DFT results

When Ta4Ba5O15 [P-3m1] is calculated with r2SCAN+rVV10, the D_calc is 8.04 g/cm³, the E_compound − E_competing phases is -55 meV per atom and the cohesion energy is 7.02 eV atom⁻¹.

We ran r2SCAN+U on W7TiSi16O48 [C2] and found that its shear modulus G is 36 GPa and its Young's modulus is 96 GPa.

When MoZrSi [Pnma] is calculated with LDA, the average volume per atom is 16.2 Å³/atom.

When BiOS [I4/mmm] is calculated with HSE06, the theoretical min. direct gap is 1.77 eV and the theoretical band gap with SOC is 0.93 eV.